Formula  Space group  Case  Theory  Remark  Result
ordered Hf0.5Ti0.5O2  I-4m2  under uniaxial strain of +1% in the [001] direction  RPBE  -  E_strain 0.463 meV/atom; uniaxial tensile stress (negative in compression) 1.208 GPa
TiSi2O6  C2  +0.5% biaxial strain in the (100) plane  rigid-ion Morse (force field)  -  E_strain 0.120 meV/atom; mean biaxial stress (tension positive) 0.274 GPa
sphalerite ZnTe  -  +2.4% biaxial strain in (001), no Poisson relaxation  BLYP+D3  -  E_strain 10.42 meV/atom; mean biaxial stress (tension positive) 2.214 GPa
Na2CoSnO4  C2/m  (001) plane strained biaxially by +1%  PET-OMat-S (machine-learned potential)  -  E_strain 1.416 meV/atom; mean biaxial stress (tension positive) 1.862 GPa
4H-SiC  P63mc  (0001) plane strained biaxially by -3%  PET-OMAD-S+D3(BJ) (machine-learned potential)  -  E_strain 35.59 meV/atom; mean biaxial stress (tension positive) -19.65 GPa
beta-BiPd  -  (001) plane strained biaxially by +1%  PET-OMAD-S (machine-learned potential)  -  E_strain 1.522 meV/atom; mean biaxial stress (tension positive) 1.173 GPa
rock-salt HfC  -  (110) plane strained biaxially by +1%  DFT (PBEsol)  doubtful  E_strain 4.075 meV/atom
delta-MoN  P63mc  +1% biaxial strain in the (0001) plane  PET-OMat-S (machine-learned potential)  -  E_strain 3.141 meV/atom; mean biaxial stress (tension positive) 4.997 GPa
ordered Ge0.5Si0.5C  P3m1  (0001) plane strained biaxially by +2%  DFT (PBE)  -  E_strain 13.80 meV/atom; mean biaxial stress (tension positive) 9.457 GPa
Fe2Co3Cu3  P4mm  +1.2% biaxial strain in the (001) plane  EAM (force field)  -  E_strain 0.840 meV/atom; mean biaxial stress (tension positive) 0.858 GPa
ordered Hf0.4Zr0.4Ti0.2N  I4mm  shear strain of +3.6% between the [001] and [110] directions  PET-OMAD-S (machine-learned potential)  -  E_strain 4.865 meV/atom; shear component of the stress tensor 3.822 GPa
ZrN  P63/mmc  under uniaxial strain of +0.75% in the [11-20] direction  CHGNet 0.3.0 (machine-learned potential)  -  E_strain 0.339 meV/atom; uniaxial tensile stress (negative in compression) 1.180 GPa